Calculations on a Si dangling bond (backed by two Ge and one Si) near the interface of HfO2/SiO2 on Si0.75Ge0.25(001) strained to Si (0.6 Å into the Si0.75Ge0.25 from interface 4, the lower (001) face of Si0.75Ge0.25 against SiO2, total charge 0, reaction: Si• + H2 → Si-H + H) with HISS (remark: one path at one site in one model; the released atom ends up bonded, not free; an end point may not be fully relaxed; more than one step, with one saddle converged; the same calculation in HSE06 missed its lab check) yield a forward barrier of 1.06 eV.

Calculations on a C atom (in C3H9AlN; bonded to 3 H and N; one of 3 alike) of reacted AlH3(NMe3) (split into C3H11AlN (on O and Ru) and H (on Ru)) on Ru(0001), with a quarter layer of O in hcp hollows (2×2) (coverage 0.99 per nm²) with r²SCAN on r²SCAN+rVV10 geometries (remark: other products may be lower; the hole is probably overscreened in this small cell) yield a Bader charge of C (with the core hole, counting its charge) of -0.82 e and an adsorbate's gain of Bader electrons with the core hole (which overstates the charge transfer) of 0.46.

Calculations on the 24 In atoms in amorphous InGaZnO4 (cooled at 3 K/ps) (defect-free, quenched sample 5) with HSE06 on r²SCAN geometries (remark: such values missed their lab check, which had only other elements; a learned potential made the glass) yield a mean size of the quadrupole coupling C_Q of ¹¹⁵In (over all) of 221 MHz, a mean size of the quadrupole coupling C_Q of ¹¹⁵In (over the 14 bonded to 5 O) of 235 MHz and a mean size of the quadrupole coupling C_Q of ¹¹⁵In (over the 9 bonded to 6 O) of 192 MHz.

With r²SCAN+rVV10, we obtain for wurtzite AlN with 25% Ca and 25% Si on the cation sublattice (zero external stress, random alloy modelled by one Al24Ca12Si12N48 SQS) a longitudinal sound speed along c at open circuit of 9.21 km/s.